vdW-DF-C09 predicts that SrCaPd2Si2 (P4mm) has an electronic density of states near the Fermi level (within about 0.2 eV) of 0.608 states/eV per atom.

rigid-ion Morse (force field) predicts that Ca2GeO4 (Pbam) has a bulk elastic modulus of 153 GPa.

r2SCAN+D3(BJ) predicts that 1T-VTe2 (P-3m1) (+2.25% shear strain between [1-100] and [11-20]) has a lowest Γ-point phonon frequency excluding acoustic modes (imaginary reported as negative) of 102.4 cm⁻¹.

WC gives Mg6In2N (Fm-3m) an E_form of -0.33 eV atom⁻¹.